Simulation summary

Ti4Zr3As4 (Immm) by r2SCAN → theoretical band gap E_g 0.00 eV